* intermetallic Pt2Pd8Bi (#12): DFT-PBEsol (remark: without LO-TO splitting) highest phonon wavenumber at q = 0 (without LO–TO splitting) 198 cm⁻¹